First-principles data

* Cr3Si-type Nb3Sb: GGA-PBE mass per unit volume 8.971 g cm⁻³, average nearest-neighbor distance 2.724 Å, unit-cell edge length a 5.293 Å, Sb-site bond length averaged over the 12 nearest neighbours 2.959 Å [observed: density 9.126 g/cm³ (β-W), a = 5.262 Å (A15)]
* trigonal In2GaAlN4 (indium gallium aluminum nitride) (No. 156): GGA-PBEsol unit-cell edge length a 3.335 Å, lattice constant c 10.93 Å, mass per unit volume 6.034 g cm⁻³, average nearest-neighbor distance 1.993 Å, min. In–1NN distance 2.098 Å, first-shell In bond distance (max.) 2.175 Å
* rhombohedral SnCdSeTe (No. 160), at the lattice parameters of SnZnSeTe: PBE+D3(BJ) DOS within ~0.2 eV of EF 0.182 states/eV per atom, mean carrier speed at the Fermi energy 2.960 10⁵ m/s
* monoclinic Cd3Ga2SiO8 (No. 8): HSE06@PBE calculated smallest direct gap 2.314 eV
* hexagonal PbSnSSe (No. 187), at a pressure of 0.5 GPa: rev-vdW-DF2 mean atomic volume 34.5 A^3/atom
* orthorhombic HfZrSi2O8 (No. 35), at the lattice parameters of HfZrTi2O8: PBE0 calculated band gap 5.09 eV
* WMoIrCoCu4 (Amm2), -1% biaxial strain in the (001) plane: r2SCAN meta-GGA calculated band gap 0.00 eV
* tetragonal intermetallic Fe5Co2PdNi2 (No. 123): EAM (force field) (remark: doubtful: it relaxed to a cell whose proportions differ from the given one's by over 8%) mean atomic volume 11.8 A^3/atom
* Sr2CoWS6 (Fm-3m), at 4 GPa: DFT-LDA maximum local spin moment 0.789 μB
* Ni2CuIn (F-43m): GGA-PBEsol DOS within ~0.2 eV of EF 0.583 states/eV per atom, mean carrier speed at the Fermi energy 5.726 10⁵ m/s
* HP3-SiS2, under biaxial strain of -1.5% in the (001) plane: DFT-LDA calculated band gap 2.53 eV
* NiSBr, sheet, +6% uniaxial strain along a shortest lattice vector: GGA-PBE work function φ 5.39 eV